DFT results

compound; system; method; remark; result
Ge dangling bond (backed by three Ge) with added H near the interface of GeO2 on Ge(001) (model 2); 2.3 Å from interface 1 on the Ge side; r²SCAN; "one site in one model; this method missed its lab check"; "Ge-H bond length, charge state 0 1.534 Å; ωe of the Ge-H stretch, charge state 0 2072 cm-1; anharmonic ν̃(Ge–H) stretch, charge state 0 2003 cm-1; harmonic Ge-D stretch wavenumber at charge state 0 1475 cm-1; anharmonic Ge-D stretch wavenumber at charge state 0 1440 cm-1"
gaseous Ge2H4; name: digermene; ωB97X-D3(BJ); -; "Ge–H bond length 1.531 Å; d(Ge–Ge) 2.231 Å"
Ge DB (back bonds: 2 Ge, 1 O) + H near the Al2O3/Ge(001) interface; top interface Al2O3/Ge(001), no. 1, 0.8 Å on the Ge side; r²SCAN; "one site in one model; this method missed its lab check"; "Ge-H bond length, charge state 0 1.539 Å; ωe of the Ge-H stretch, charge state 0 2078 cm-1; anharmonic ν̃(Ge–H) stretch, charge state 0 2014 cm-1; harmonic Ge-D stretch wavenumber at charge state 0 1480 cm-1; anharmonic Ge-D stretch wavenumber at charge state 0 1447 cm-1"
Ge dangling bond (backed by three Si) with added H near the interface of SiO2 on relaxed Si0.75Ge0.25(001); Si0.75Ge0.25 side of interface 2, d = 0.6 Å; r²SCAN; "one site in one model; this method missed its lab check"; "Ge-H bond length, charge state 0 1.523 Å; ωe of the Ge-H stretch, charge state 0 2146 cm-1; anharmonic ν̃(Ge–H) stretch, charge state 0 2085 cm-1; harmonic Ge-D stretch wavenumber at charge state 0 1529 cm-1; anharmonic Ge-D stretch wavenumber at charge state 0 1497 cm-1"